Simulation summary

According to rVV10, a neutral S-on-Pt antisite defect (S(Pt)) (next to 3 S, 1 Se and 2 Te) in Pt2S2SeTe in Cm, no. 8 (36-atom supercell, elemental reference states) has a defect formation energy of 1.81 eV.
At the DFT-PBEsol level, Ag3TeS3 in P21/m, no. 11 shows an electronic DOS in a window of about ±0.4 eV centered on the Fermi energy of 0.237 states/eV per atom.
At the rVV10 level, a 2D sheet of Sn2HfS2Se4 in C2/m, no. 12 (number of layers: 1) shows an ionization energy of 6.01 eV.
At the DFT-HSE06 level, In2TeMoO8 in Cmmm, no. 65 (remark: doubtful) shows a theoretical E_gap of 0.72 eV.
According to DFT-r2SCAN, a neutral Zr monovacancy (V(Zr)) in ZrHfN2O in I4mm, no. 107 (25-atom supercell, elemental reference states) has a defect formation energy of 14.36 eV.
According to MS-PBEl, the (10-10) facet of SnPd6Sb2 in P-62m, no. 189 (6.4-Å-thick slab) has an electronic DOS in a window of about ±0.2 eV centered on the Fermi energy of 0.511 states/eV per atom.
According to r²SCAN+D3(BJ), the (100) facet of GaY2Si2 in Immm, no. 71 (8.0-Å-thick slab) has a surface energy of 1.57 J m-2.
At the HSEsol level, the (110) surface of Ti4CoZn3 in P4/mmm (4.3 Å film) shows a theoretical E_gap of 0.00 eV.